With PBEsol+DMFT, we obtain for Mn4Fe2GeSi (No. 115) ((001) biaxial strain, ε = -1.2%) a maximum long-time d-shell magnetic moment in the paramagnetic phase of 2.422 μ_B and a largest instantaneous d-shell magnetic moment of 2.834 μ_B.